DFT results

Crystal  Space group  Case  Method  Remark  Volume per atom [A^3/atom]
Sr3Ca3Zn2  P2/m  -  PET-OMat-S (machine-learned potential)  -  37.5
magnesium orthotitanate  P-3m1  -  SevenNet-l3i5+D3(BJ) (machine-learned potential)  -  11.3
Mg6MnAs2  P-62m  P-62m order with 50% unlike pairs  DFT (PBEsol)  -  19.7
CoIrSr2Si2  P-4m2  -  MS-PBEl  -  24.3
HfAg8  I4/mmm  -  r2SCAN-L  -  18.1
Ni4PtPd2Fe  Pm  -  MACE-MPA-0 (machine-learned potential)  -  12.9
Pt3Mo  Pm-3m  under biaxial strain of -1.5% in the (001) plane  SevenNet-0 (machine-learned potential)  -  15.6
tungsten trisulfide  Pm-3m  -0.5% uniaxial strain parallel to [111]  GFN1-xTB (tight binding)  doubtful: the k-mesh, or the interpolation on it, may be too coarse  25.4
SnNiIr2  P4/mmm  -  DFT-LDA  -  14.2
NbHfO4  I-4m2  -  DFT (PBEsol)  -  13.4
Ga8Te3Se5  P3m1  +4.5% biaxial strain in the (0001) plane  rev-vdW-DF2  -  28.8
NiCoIr2Si2  P3m1  -  DFT (PBEsol)  -  12.0
PdCo2Ti3Si3  Cm  -  DFT (PBEsol)  -  14.4
Ni2CoMoSi5  Imm2  under biaxial strain of +2% in the (100) plane  r2SCAN meta-GGA  -  13.6
Ir9FeV2  P4/mmm  -  HSE06 hybrid DFT  not the ground state  13.7
Al5Ni4Co  P3m1  under biaxial strain of -2.4% in the (0001) plane  DFT-LDA  -  11.7